Q: What does PBEsol on rescaled r2SCAN geometries give for a free-standing 2.98 nm thick (001) film of TiSi2 (Fddd) (with a the shortest axis and c the longest, 14 atomic layers, with 5.1 H atoms/nm² adsorbed in an ordered layer on the top face, 300 K, current along [100]) (remark: not checked against measurements)?
A: The Sharvin conductance per width GSh/W at a Fermi-level offset of -0.2 eV is 24.1 G₀/nm, the Sharvin conductance per width GSh/W at a Fermi-level offset of -0.1 eV is 22.7 G₀/nm, the Sharvin conductance per width GSh/W at a Fermi-level offset of +0.1 eV is 19.3 G₀/nm and the Sharvin conductance per width GSh/W at a Fermi-level offset of +0.2 eV is 19.0 G₀/nm.

Task: estimate the r2SCAN meta-GGA result for H-doped anatase TiO2 (I41/amd) with 1.56% of the O sites substituted (9.1×10²⁰ cm⁻³) (periodically repeated neutral dopants, lattice constants fixed at the undoped r2SCAN values, no SOC) (remark: not checked against measurements).
Answer: doped-to-undoped band velocity ratio at the Fermi surface, corrected for supercell band folding 0.93, unfolded spectral weight at the Fermi wave vector kF 96 %, H contribution to the band at the Fermi level 0.0 % and projected weight of the undoped band on the atom to be replaced, at the Fermi surface 0.1 %

Q: What does r2SCAN ΔSCF on r2SCAN+rVV10 geometries give for an F atom (bonded to C, and to Al of the surface; F-C 1.50 Å, F-surface Al 1.95 Å) of intact adsorbed hexafluoroacetylacetone (enol) on bare (10-10) face of AlN (surface coverage 1.08 nm⁻²) (remark: its lab check passed, but had no case like this; at best metastable, as a reacted form is lower)?
A: The F 1s binding energy (referenced to the vacuum level of the adsorbate-free surface, calibrated to one measured line) is 692.82 eV.

Task: estimate the RPBE result for N on Se's site next to Ta on W's site in 2H-WSe2 (P63/mmc) (2H polytype, at the measured lattice, charge 0, Cs symmetry, local vibrational mode: the 2nd highest of 4).
Answer: ω_harm 574 cm⁻¹

Q: What does r2SCAN meta-GGA give for Fe on Mo's site in MoSi2 (I4/mmm) (rich limits set by the pure elements or spontaneous vacancies, ignoring other compounds) (remark: not checked against measurements; may not be converged with the cell's size)?
A: The heat of solution of bulk iron at the Mo-rich limit is 1.74 eV and the heat of solution of bulk iron at the Si-rich limit is 0.33 eV.

Q: What does optB88-vdW//rev-vdW-DF2 give for the reaction OH* → H* + O* on Ni/Si-terminated NiSi(111) precovered with 13.0 O per nm² (surface cell area 1.16 nm²) (remark: the same calculation in rev-vdW-DF2 missed its lab check on clean surfaces' barriers; the layer has a lower arrangement that the search missed; the surface itself rearranges; the layer rearranges into a lower form than its reference; may include a further rebuilding of the surface)?
A: The change in apparent activation energy relative to the clean surface, both measured from the gas phase is -0.19 eV.

Task: estimate the DD-RSH-CAM result for a Ti interstitial defect in normal spinel magnesium aluminum oxide (remark: a lower state may be missing; this method missed its lab check on levels).
Answer: emission linewidth at 300 K for hole capture by the +2 charge state 0.88 eV

Q: What does DFT (PBEsol) give for a single Co adatom on Zr-substituted Ru(0001) (Zr in 1/4 of the top layer) (remark: the same calculation in r2SCAN+rVV10 missed its lab check on metal adatoms; the added element's arrangement is assumed)?
A: The adatom adsorption energy E_ads (gas-phase atom as zero, negative if bound) is -5.236 eV.

Task: estimate the RPBE on rescaled rev-vdW-DF2 geometries result for the TaSi2(10-12) slab with one Sc atom substituted at the Ta site 1.2 Å below its Si-terminated surface (remark: the same calculation in rev-vdW-DF2 missed its lab check on pure metals).
Answer: substitutional formation energy E_form (Sc supplied by solid scandium, Ta removed to solid tantalum) -0.35 eV and segregation energy E_seg with respect to the same type of site at a depth of 4.2 Å (negative if this site is favoured) -0.87 eV

Task: estimate the r2SCAN meta-GGA result for O_i defect in amorphous In-Ga oxide, cation ratio In:Ga = 2:1 (at a site where it sits at charge 0 as a peroxide ion, one O bonded to In at 2.18, 2.23 and 2.26 Å, the other O to In at 2.17, 2.43 and 2.56 Å) (remark: a learned potential made the glass; not checked against measurements, and a related check on crystals missed; a single hole may be bound too weakly; one site in one model; a lower form of another sort isn't counted).
Answer: (-1/-2) CTL below the CBM 1.29 eV and (-1/-2) CTL above the VBM 0.26 eV

Task: estimate the PBEsol on HSE06 geometries result for a S substitutional on N next to a N-site vacancy in hexagonal gallium(III) nitride (charge +1, spin 1/2, about C1 symmetry, nucleus: Ga with 3 N at 1.95 to 1.96 Å and 1 Ga at 2.62 Å, 3.27 Å from the atom with the most spin).
Answer: e²qQ/h for ⁶⁹Ga 31.0 MHz and atomic spin population (Voronoi partitioning) 0.091 electrons

Task: estimate the r2SCAN on r2SCAN+rVV10 geometries result for a C atom (in C9H24N3Zr; bonded to 2 H, N and C; one of 3 alike) of the adsorbed product of the step O-H* + Zr(NEtMe)4 → O-Zr(NEtMe)3* + HNEtMe on hydroxylated monoclinic ZrO2(001), with 7.5 bridging OH per nm² (coverage 0.93 per nm²) (remark: the product may have lower forms).
Answer: ground-state q_Bader(C) 0.44 e, q_Bader(C) with the core hole (hole charge included) -0.69 e, adsorbate's uptake of Bader electrons in response to core ionisation (overstates the charge transfer) 0.13 and CLS_max − CLS_min for C 1s over like atoms (initial state) 0.33 eV

Task: estimate the ωB97M-V//r2SCAN+rVV10 result for the ligand transfer F* + GeCl4 → Cl* + GeFCl3, which hands Cl to a top Zn atom (originally bonded to 4 F and 1 O) on (10-10) surface of fluorinated wurtzite-type ZnO, 11.9 F atoms/nm² (1.34 nm² surface cell) (remark: not checked against measurements; the surface is metastable, as it has a lower form).
Answer: ΔE_min of the bound states found relative to the separated reactants -1.19 eV and ΔE_rxn from the most strongly bound state found to the separated products 0.76 eV

Q: What does LAK with a full core hole on r2SCAN geometries give for an O atom (neighbours Ga at 1.88 Å (which has 4 O), In at 2.04 Å (4 O), In at 2.19 Å (4 O); 3.09 Å from the defect) at an O vacancy (charge +2; the missing O was bonded to 1 In, 1 Ga and 1 Zn; nearest metals In at 2.4 Å, Zn at 2.5 Å, Ga at 3.0 Å, Ga at 3.4 Å and Zn at 3.8 Å) in low-density a-InGaZnO4 (ρ = 4.75 g/cm³) (remark: such values missed their lab check; a learned potential made the glass; includes a lasting rearrangement of the glass)?
A: The chemical shift of the O K absorption edge onset vs. the same atom with the defect absent is -1.06 eV and the O K-edge XAS spectral centroid relative to that of the same atom in the absence of the defect is 0.01 eV.

Task: estimate the r2SCAN+rVV10 result for the band of the rock of SiH2 bonded to Ge and Si (mixed with the rock of SiH3 bonded to Si; motion of the slab's own bonds; one mode per cell) at the reacting site after the step Si2H6(g) → Si2H5* + H* (at the two atoms of one dimer (bare Si and bare Ge)) on (001) face of silicon (2×1 structure, rest of the surface covered with H) (cell area 2.4 nm²) (remark: not checked against measurements; the product may have lower forms; less sure, as it couples to atoms that were held).
Answer: infrared intensity I⊥ (per cell, field perpendicular to the surface plane) 2.1 km/mol

Task: estimate the rev-vdW-DF2 result for SiH3CH3(ads) on Mo3Si(110) (Si-term., 3.7 PF3/nm² preadsorbed) (surface cell area 1.35 nm²) (remark: this method missed its lab check on clean surfaces; the layer rearranges into a higher form than its reference, and a lower one may exist).
Answer: binding energy to the surface (negative if bound) -0.97 eV and change in adsorption energy relative to the clean surface (positive = weaker binding) 0.46 eV